DFT results

Compound; Symmetry; Method; Result
Hf2AgIn; P4/mmm; PET-OMat-S (machine-learned potential); "G_Hill 40.89 GPa; Young's modulus E in the Hill approximation 108.7 GPa; C11 136.6 GPa; C12 90.43 GPa; C13 86.68 GPa; C33 150.4 GPa"
Fr3CsBr4Cl4; Amm2, No. 38; HSE06; "G_Hill 2.81 GPa; Young's modulus E in the Hill approximation 7.49 GPa; highest phonon frequency at q = 0 for the cell used in the calculation 258.8 cm-1; FrBrCl–CsBrCl mixing energy (C2/m endmembers as reference) 0.458 meV atom⁻¹; Hill-averaged Poisson ratio 0.331; polycrystalline longitudinal sound velocity 1.706 km s⁻¹"
In2S2Te; Cc, No. 9; HSE06; "G_Hill 11.39 GPa; Young's modulus E in the Hill approximation 28.40 GPa; highest phonon frequency at q = 0 for the cell used in the calculation 353.0 cm-1; Hill-averaged Poisson ratio 0.247; polycrystalline longitudinal sound velocity 2.764 km s⁻¹; v_t (polycrystal) 1.603 km s⁻¹"
KPbSb; P4/nmm; PET-OMAD-S (machine-learned potential); "G_Hill 3.81 GPa; Young's modulus E in the Hill approximation 10.71 GPa; C11 23.20 GPa; C12 20.46 GPa; C13 14.94 GPa; C33 25.18 GPa"
YMn2Cu; R3m; MACE-MPA-0 (machine-learned potential); "G_Hill 40.44 GPa; Young's modulus E in the Hill approximation 104.3 GPa; C11 149.8 GPa; C12 59.51 GPa; C13 50.19 GPa; C33 127.0 GPa"
Ba2SrCu6Al3; C2/m, No. 12; MACE-MPA-0 (machine-learned potential); "G_Hill 24.96 GPa; Young's modulus E in the Hill approximation 63.30 GPa; highest phonon frequency at q = 0 for the cell used in the calculation 297.1 cm-1; BaCu2Al–SrCu2Al mixing energy (R-3m endmembers as reference) 2.508 meV atom⁻¹; Hill-averaged Poisson ratio 0.268; polycrystalline longitudinal sound velocity 3.978 km s⁻¹"
CsNa2Sb; R3m, No. 160; MACE-MPA-0 (machine-learned potential); "G_Hill 7.39 GPa; Young's modulus E in the Hill approximation 18.05 GPa; C11 33.46 GPa; C12 10.02 GPa; C13 -0.46 GPa; C33 19.46 GPa"
In2HfN2; R-3m; HSE06+D3(BJ); "G_Hill 29.21 GPa; Young's modulus E in the Hill approximation 76.19 GPa; C11 204.1 GPa; C12 101.3 GPa; C13 11.69 GPa; C33 63.42 GPa"
ordered BaS0.5Se0.5; R-3m, No. 166; PBEsol; "G_Hill 24.29 GPa; Young's modulus E in the Hill approximation 61.41 GPa; C11 73.83 GPa; C12 24.09 GPa; C13 32.15 GPa"
CoCu2Sn2; P-6m2, No. 187; PET-OMat-S (machine-learned potential); "G_Hill 51.54 GPa; Young's modulus E in the Hill approximation 133.8 GPa; C11 180.4 GPa; C12 92.65 GPa; C13 54.31 GPa; C33 232.0 GPa"
Pb3GeSn2; P3m1; PET-OMat-S (machine-learned potential); "G_Hill 11.90 GPa; Young's modulus E in the Hill approximation 31.69 GPa; C11 50.33 GPa; C12 24.59 GPa; C13 19.67 GPa; C33 54.33 GPa"
Cs2TiBr5I; I4mm, No. 107; PET-MAD-S 1.6 (machine-learned potential); "G_Hill 5.21 GPa; Young's modulus E in the Hill approximation 13.54 GPa; C11 19.89 GPa; C12 4.73 GPa; C13 9.43 GPa; C33 14.84 GPa"